regular near-interface Si–Si bond in SiO2/Si0.5Ge0.5(001) (Si0.5Ge0.5 pseudomorphic to Si), 1.4 Å into the Si0.5Ge0.5 from interface 1, at a site bonded to 1 Ge + 1 O + 2 Si | HISS (remark: one site in one model; shallow levels aren't counted) | stable charge across the gap of Si0.5Ge0.5: 0.00 e